First-principles data

- the reaction SiH3Cl* → SiH3* + Cl* on Si-terminated CoSi2(111) precovered with 1.3 iPr-amd per nm², 1.49 nm² cell, iPr-amd: N,N'-diisopropylacetamidinate: r²SCAN+rVV10//rev-vdW-DF2 (remark: not checked against measurements) ΔE_rxn (species adsorbed separately) -0.93 eV
- second transition state for Y–O bond cleavage in Y(OH)₂(H₂O)-OY(OH)₂(H₂O) (Y₂O₃ cluster model) by HCl in aqueous solution, 3 further explicit waters, etchant at 1 mol/L, its parts already together, a path on which the metal first binds the new group; at this point: Y-O breaks: ωB97M-V/SMD//B3LYP-D4 WBI of the Y–O bond to the leaving group 0.07
- 4H-SiC, Taᵢ, 4H polytype, charge +2, spin 1/2, about Cs symmetry, nucleus: C with 4 Si at 1.88 to 1.89 Å, 4.61 Å from the atom with the most spin, mean of 2 alike: PBEsol on HSE06 geometries ¹³C isotropic hyperfine parameter a_iso 8.78 MHz, anisotropic ¹³C HFC A_aniso (A∥ = A_iso + 2A_aniso) 0.79 MHz, spin density integrated over the atom's Voronoi cell 0.009 electrons
- SiH₂CH₃/NiSi(111) (Ni/Si termination, acac precoverage 1.9 × 10¹⁴ cm⁻²), 1.54 nm² cell, acac: acetylacetonate: rev-vdW-DF2 shortest bond from adsorbate Si to surface Si 2.30 angstrom, closest Si(ads)–Ni(surf) contact 2.60 angstrom, closest H(ads)–Ni(surf) contact 1.70 angstrom, carbon–hydrogen bond length in the adsorbate 1.10 angstrom, carbon–silicon bond length in the adsorbate 1.88 angstrom, longest intra-adsorbate Si-H bond length 1.60 angstrom
- CoAl [Pm-3m, #221], in shear on (110) along [1-11], other stresses relaxed: r²SCAN (remark: run without spin, though a magnetic state lies lower at the highest stress) normal strain εn across the shear plane at γ = 21% 3.0 %, normal strain εn across the shear plane at γ = 24.5% 3.7 %, normal strain εn across the shear plane at γ = 28% 4.2 %, normal strain εn across the shear plane at γ = 31.5% 4.7 %
- sapphire (Al₂O₃), Ta_Al, charge -1, spin 3/2, about C3 symmetry, nucleus: Ta with 6 O at 2.11 to 2.16 Å, part of the defect and with the most spin: HSE06 (remark: transition-metal guests' couplings missed their lab check; much of the isotropic part may be the PAW potential's error; the PAW potential made test molecules' isotropic parts too large; the orbital term is left out, and may be large; the isotropic part lacks core polarization; in a test radical the isotropic part was over 25% off the all-electron value) smallest-magnitude principal value of the ¹⁸¹Ta hyperfine coupling tensor -443 MHz, intermediate-magnitude principal value of the ¹⁸¹Ta hyperfine coupling tensor -443 MHz, tantalum-181 principal hyperfine parameter of greatest magnitude -444 MHz
- Pt₂Si [I4/mmm, #139], free-standing [100] nanowire (d = 0.77 nm), 12 atoms per repeat, as Pt8Si4: RPBE on rescaled r²SCAN geometries (remark: this method missed its lab check on elements' work functions) electron work function 4.61 eV
- zb-Al₀.₆₇Sc₀.₃₃N:Ca,Si with Ca on 8.33% and Si on 8.33% of cation sites, stress-free, one quasi-random Al24Sc16Si4Ca4N48 cell: PBEsol (remark: not checked against measurements) a 4.580 angstrom
- atomic Ir adsorbed on Al/Ir-terminated IrAl(110) precovered with 3.9 I per nm², 1.02 nm² cell: rev-vdW-DF2 closest Ir(ads)–Al(surf) contact 2.40 angstrom, shortest bond from adsorbate Ir to surface Ir 2.88 angstrom
- an O vacancy with added NH near the interface of amorphous HfO2 on amorphous In2O3, 1.3 Å into the amorphous In2O3 from interface 1: HSE06 (remark: one site in one model; one charge is only metastable; the glass itself may hold the carrier; the passivant doesn't stay bonded at the defect; the defect moves or rebonds away from this site; a nearby site is lower; a lower state of another sort isn't counted; includes a wider rearrangement of the stack; an unsure charge correction; its depth differs with its charge; this method missed its lab check) thermodynamic transition level ε(+5/+4) relative to the valence band maximum of amorphous In₂O₃ 2.80 eV
- gaseous ZnMe2(OMe2), name: (dimethyl ether)dimethylzinc: G0W0@ωB97X-D3(BJ)//ωB97X-D3(BJ) (remark: not checked against measurements) binding energy of occupied level 14 counted down from the HOMO, degenerate levels counted once 21.3 eV, binding energy of occupied level 15 counted down from the HOMO, degenerate levels counted once 21.9 eV, binding energy of occupied level 16 counted down from the HOMO, degenerate levels counted once 24.1 eV, binding energy of occupied level 17 counted down from the HOMO, degenerate levels counted once 32.6 eV
- interstitial H near the interface of amorphous SiO2 on β-Ga2O3(010), 1.6 Å into the amorphous SiO2 from interface 2, bonded to 1 O at charge +1, bonded to 1 Ga at charge -1: HSE06 (remark: one site in one model; one charge is only metastable; the H stays a proton, with its electrons on the stack's own atoms; this method missed its lab check; includes rebonding) vertical level above valence band of β-Ga2O3 (charge 0 to +1) 2.47 eV, lattice relaxation energy following the vertical 0 → +1 transition 1.93 eV, configuration coordinate displacement ΔQ for the +1/0 transition 6.0 amu^½ Å